With PBEsol+DMFT, we obtain for D019 Fe3Ga (uniaxial [0001] strain of +1.6%, laterally clamped) a largest screened d-shell local moment in the paramagnetic phase of 1.527 μB, a maximum instantaneous local moment of a d shell of 2.215 μB and a quasiparticle mass enhancement of 3.922.
With rVV10, we obtain for rhombohedral ScSnSbTe4 [R3m, #160] (uniaxial [0001] strain of +2%, laterally clamped) an E(ε) − E(0) of 2.168 meV atom⁻¹ and a tension-positive uniaxial stress of 1.006 GPa.
Calculations on MgZn3Se3Te [P3m1] with DFT (PBEsol) yield a lowest zone-center optical phonon frequency (negative if imaginary) of 37.41 cm-1, a mean κ_lat (T = 300 K) of 8.917 W/(m K), a lattice contribution to the thermal conductivity normal to the c axis at 300 K of 10.07 W/(m K), a lattice thermal conductivity in the c direction at 300 K of 6.614 W/(m K) and a direction-averaged lattice contribution to the thermal conductivity at 300 K with every element isotopically pure of 9.309 W/(m K).
Calculations on orthorhombic intermetallic Sc4LiCu [Cmmm, #65] with DFT (PBEsol) yield an electronic density of states near the Fermi level (within about 0.2 eV) of 1.583 states/eV per atom, a spin polarisation near the Fermi level of 3.80 %, a Voigt–Reuss–Hill shear modulus of 31.10 GPa, an E_Hill of 79.73 GPa, a maximum atom-resolved spin moment of 0.140 μB and a VRH Poisson's ratio of 0.282.
With DFT-LDA, we obtain for orthorhombic cesium bismuth fluoride (CsBi2F7) [Cmmm, #65] a theoretical bandgap energy of 3.59 eV.
With rVV10, we obtain for trigonal VReS3Se [P3m1, #156] (remark: without LO-TO splitting) a highest optical phonon frequency at Γ of 404 cm-1.
Calculations on KBiSTe [R3m] with rVV10 yield a theoretical bandgap energy of 1.40 eV.
With HSE06+D3(BJ), we obtain for trigonal lanthanum platinum iodide (LaPtI) [P-3m1, #164] a theoretical bandgap energy of 1.37 eV.